Calculated properties

With PBEsol ΔSCF on r2SCAN+rVV10 geometries, we obtain for a surface Co atom (bonded to H and 9 Co; level with the adsorbate-free surface's top heavy atom; one of 2 alike) beside reacted MeSH (split into CH3S (on Co) and H (on Co)) on bare Co(0001) (coverage 1.19 per nm²) (remark: its lab check passed, but had no case like this; other products may be lower; about the mean of a spin-split line) a core-level Co 2p3/2 binding-energy shift (relative to the substrate's own line) of -0.16 eV.
With RPBE ΔSCF on r2SCAN+rVV10 geometries, we obtain for a surface Co atom (bonded to 7 Si, and to Cl of the adsorbate; 0.5 Å below the adsorbate-free surface's top heavy atom) beside adsorbed atomic Cl on CoSi2(111) without adsorbates, its outer trilayer consisting of one Co plane between two Si planes (areal coverage of 0.91 per square nanometer) (remark: its lab check passed, but had no case like this) a core-level Co 2p3/2 binding-energy shift (relative to the substrate's own line) of -0.33 eV.